| formula | space group | case | method | remark | result |
|---|---|---|---|---|---|
| orthorhombic SiS2 | Ibam | aluminum-for-silicon substitution, 1 in 16 | DFT (LDA) | doubtful | M_tot per cell 0.057 Bohr magnetons; largest on-site spin moment 0.009 Bohr magnetons |
| MgCdZn2O4 | Pm | phosphorus-for-oxygen substitution (next to 1 Cd, 2 Mg and 1 Zn), 1 in 16 | rev-vdW-DF2+U | - | M_tot per cell 1 Bohr magnetons; largest on-site spin moment 0.231 Bohr magnetons |
| Rb3Au3Sb2 | R-3m | platinum-for-gold substitution, 1 in 12 | DFT-PBEsol | - | M_tot per cell 0.983 Bohr magnetons; largest on-site spin moment 0.224 Bohr magnetons |
| ZrTiO4 | I-4m2 | indium-for-titanium substitution, 1 in 5 | revPBE | - | M_tot per cell 1 Bohr magnetons; largest on-site spin moment 0.186 Bohr magnetons |
| ScAlO3 | R3c | neutral vacant scandium site, 40-atom cell | DFT (LDA) | - | M_tot per cell 3 Bohr magnetons; largest on-site spin moment 0.479 Bohr magnetons |
| Hg4SeTe3 | R3m | neutral mercury self-interstitial, 32-atom cell | DFT (LDA) | - | M_tot per cell 0.000 Bohr magnetons; largest on-site spin moment 0.000 Bohr magnetons |
| GeSb2Se4 | - | neutral Se vacancy (site 3 of 4) in a sheet, 28-atom cell | rev-vdW-DF2 | doubtful | M_tot per cell 0.162 Bohr magnetons; largest on-site spin moment 0.034 Bohr magnetons |
| molybdenite (MoS2) | P63/mmc | bismuth-for-molybdenum substitution, 1 in 8 | DFT (LDA) | doubtful | M_tot per cell 0.000 Bohr magnetons; largest on-site spin moment 0.000 Bohr magnetons |
| Zn2SnGeO6 | R3 | neutral Sn vacancy, 40-atom cell | PBE+rVV10L | - | M_tot per cell 4.001 Bohr magnetons; largest on-site spin moment 0.331 Bohr magnetons |
| Li5CuO2S | P4/mmm | neutral sulfur antisite on the copper site, 36-atom cell | AM05 | - | M_tot per cell 1 Bohr magnetons; largest on-site spin moment 0.503 Bohr magnetons |
| Si2GeO6 | C2 | neutral vacant germanium site, 36-atom cell | DFT-PBEsol | - | M_tot per cell 4 Bohr magnetons |
| CrN | I4/mmm | carbon-for-nitrogen substitution, 1 in 16 | vdW-DF | - | M_tot per cell 2.687 Bohr magnetons; largest on-site spin moment 2.207 Bohr magnetons |
| BiSbSe2Te | - | iodine-for-selenium substitution (next to 1 Bi and 2 Sb) in a sheet, 1 in 8 | HSE03 | doubtful | M_tot per cell 0.499 Bohr magnetons; largest on-site spin moment 0.043 Bohr magnetons |
| BaSr2Ti3O9 | P4/mmm | neutral oxygen self-interstitial, 30-atom cell | DFT-PBEsol | - | M_tot per cell 1.999 Bohr magnetons |
| theophrastite (H2NiO2) | - | nitrogen-for-oxygen substitution, under +0.75% of biaxial strain in the (0001) plane, 8.33% N | rev-vdW-DF2 | - | M_tot per cell 11 Bohr magnetons; largest on-site spin moment 1.584 Bohr magnetons |
| KLiTe | P4/nmm | Ni substituting for Li, under +1.5% of biaxial strain in the (001) plane, 1 in 8 | DFT-PBEsol | - | M_tot per cell 0.999 Bohr magnetons; largest on-site spin moment 0.746 Bohr magnetons |
| alpha-SnS | - | indium-for-tin substitution, 6.25% In | HSEsol | doubtful | M_tot per cell 0.500 Bohr magnetons; largest on-site spin moment 0.151 Bohr magnetons |
| Mg3S2Se | P3m1 | P substituting for S (site 2 of 2), 1 in 8 | r2SCAN+D3(BJ) | - | M_tot per cell 1 Bohr magnetons; largest on-site spin moment 0.319 Bohr magnetons |
| Ga6PAs2Sb3 | Pm | neutral Sb vacancy (site 2 of 3), 24-atom cell | DFT-PBE | doubtful | M_tot per cell 0.004 Bohr magnetons; largest on-site spin moment 0.001 Bohr magnetons |
| MgCd3Zn2S6 | P1 | neutral sulfur antisite on the cadmium site (site 3 of 3), 24-atom cell | DFT-PBE | - | M_tot per cell 1.997 Bohr magnetons; largest on-site spin moment 0.594 Bohr magnetons |
| chalcostibite CuSbS2 | Pnma | Mn substituting for Cu, 1 in 8 | DFT-r2SCAN | doubtful: the moment doesn't fit the electron count, so bands are partly filled on this k-mesh | M_tot per cell 5.103 Bohr magnetons; largest on-site spin moment 4.121 Bohr magnetons |
| SiC | P-6m2 | gallium-for-silicon substitution (site 1 of 2), 1 in 18 | rev-vdW-DF2 | doubtful: the moment doesn't fit the electron count, so bands are partly filled on this k-mesh | M_tot per cell 0.705 Bohr magnetons; largest on-site spin moment 0.042 Bohr magnetons |
| Hf3SnS8 | P-3m1 | neutral vacant hafnium site (site 2 of 2), 36-atom cell | PBE+D3(BJ) | doubtful: the moment doesn't fit the electron count, so bands are partly filled on this k-mesh | M_tot per cell 2.125 Bohr magnetons; largest on-site spin moment 0.197 Bohr magnetons |
| Sn3N4 | P31c | bismuth-for-tin substitution (site 1 of 2), 1 in 12 | DFT-r2SCAN | doubtful | M_tot per cell 0.489 Bohr magnetons; largest on-site spin moment 0.117 Bohr magnetons |